Calculated properties

When V4Al5 (I4/mmm) is calculated with DFT-r2SCAN, the compression modulus is 145 GPa.

We ran r2SCAN+rVV10 on CrSeBr (chromium selenide bromide) (Pmmn) and found that its compression modulus is 31 GPa.

We ran DFT-PBEsol on Y2Pt6P (R-3m) and found that its compression modulus is 195 GPa.

When W2NiIr3Co2 (Pm) is calculated with DFT-r2SCAN, the compression modulus is 335 GPa.

When Ni4CuRhAl8 (Cmmm) is calculated with DFT-PBEsol, the compression modulus is 117 GPa.

We ran Stillinger-Weber (force field) on ordered ZnSe0.5Te0.5 (I-42d) and found that its compression modulus is 75 GPa.

We ran PET-OMAD-S (machine-learned potential) on BaRuZnP (P4/nmm) and found that its compression modulus is 50 GPa.

When Ti4C3Bi (P63/mmc) is calculated with PET-OMat-S (machine-learned potential), the compression modulus is 147 GPa.

When Ba4SeTe3 (Cmmm) is calculated with DFT-r2SCAN, the compression modulus is 32 GPa.

When Bi2SbTe (R-3m) is calculated with PET-MAD-S 1.6 (machine-learned potential) (remark: doubtful: it relaxed to a cell whose proportions differ from the given one's by over 8%), the compression modulus is 57 GPa.

We ran SevenNet-0 (machine-learned potential) on BaNiSnGe2 (I4mm) and found that its compression modulus is 60 GPa.

When RuNiSi (Pnma) is calculated with MACE-MPA-0 (machine-learned potential), the compression modulus is 237 GPa.